DFT results

| Compound | Space group | Method | Hill-averaged shear modulus GH [GPa] | Young's modulus E in the Hill approximation [GPa] | Second-order elastic constant C11 [GPa] | Second-order elastic constant C12 [GPa] | Second-order elastic constant C44 [GPa] | ν (Hill average) |
|---|---|---|---|---|---|---|---|---|
| zinc-blende BePo | F-43m | HSE | 35.74 | 87.28 | 87.09 | 34.67 | 43.99 | 0.221 |